Calculated properties

Within MACE-MPA-0 (machine-learned potential), YCd4SbS2O2 (P4/mmm) (remark: doubtful: the cell and its end members may not have kept one structure) is found to have a ΔH_mix relative to YCd4SbO4 (P4/mmm) and YCd4SbS4 (P4/mmm) of 130.6 meV/atom.